DFT (r2SCAN) predicts that monoclinic Zr6CO2N3 [C2/m] has a principal EFG component Vzz at the C site of -0.39 ×10²¹ V/m² and an asymmetry parameter η of the C EFG tensor of 0.58.
DFT (r2SCAN) gives CaZnP14 [Pnma] a principal EFG component Vzz at the Ca site of 1.69 ×10²¹ V/m², an asymmetry parameter η of the Ca EFG tensor of 0.41, an absolute value of the nuclear quadrupole coupling constant of calcium of 1.66 MHz, a position of the highest-frequency peak in the calcium NQR spectrum of 0.350 MHz, a principal EFG component Vzz at the Zn site of -2.68 ×10²¹ V/m² and an asymmetry parameter η of the Zn EFG tensor of 0.06.
DFT (r2SCAN) gives Ag2ZnGaS4 [I-4] a principal EFG component Vzz at the Zn site of -0.31 ×10²¹ V/m², an asymmetry parameter η of the Zn EFG tensor of 0.00, an absolute value of the nuclear quadrupole coupling constant of zinc of 0.910 MHz, a position of the highest-frequency peak in the zinc NQR spectrum of 0.273 MHz, a principal EFG component Vzz at the Ga site of 0.17 ×10²¹ V/m² and an asymmetry parameter η of the Ga EFG tensor of 0.00.
DFT (r2SCAN) predicts that monoclinic InNi2Y4Ge4 [C2/m] has a principal EFG component Vzz at the Ni site of -2.64 ×10²¹ V/m², an asymmetry parameter η of the Ni EFG tensor of 0.54, an absolute value of the nuclear quadrupole coupling constant of nickel of 10.3 MHz, a position of the highest-frequency peak in the nickel NQR spectrum of 5.42 MHz, a principal EFG component Vzz at the In site of -8.48 ×10²¹ V/m² and an asymmetry parameter η of the In EFG tensor of 0.46.
r2SCAN+rVV10 gives TlPrP2S7 [P21/c] a principal EFG component Vzz at the Tl site of -2.94 ×10²¹ V/m² and an asymmetry parameter η of the Tl EFG tensor of 0.91.
r2SCAN+U gives triclinic iron(III) metaphosphate [P-1] a principal EFG component Vzz at the Fe site of -5.80 ×10²¹ V/m² and an asymmetry parameter η of the Fe EFG tensor of 0.71.
r2SCAN+rVV10 predicts that monoclinic C2H10N2O6P2Zn2 [P21/c] has a principal EFG component Vzz at the N site of -5.21 ×10²¹ V/m², an asymmetry parameter η of the N EFG tensor of 0.62, an absolute value of the nuclear quadrupole coupling constant of nitrogen of 2.57 MHz, a position of the highest-frequency peak in the nitrogen NQR spectrum of 2.33 MHz, a principal EFG component Vzz at the Zn site of -2.58 ×10²¹ V/m² and an asymmetry parameter η of the Zn EFG tensor of 0.24.
DFT (r2SCAN) gives Ca6P2NS [P21/c] a principal EFG component Vzz at the P site of -1.88 ×10²¹ V/m², an asymmetry parameter η of the P EFG tensor of 0.51, a principal EFG component Vzz at the N site of -1.46 ×10²¹ V/m², an asymmetry parameter η of the N EFG tensor of 0.85, an absolute value of the nuclear quadrupole coupling constant of nitrogen of 0.722 MHz and a position of the highest-frequency peak in the nitrogen NQR spectrum of 0.695 MHz.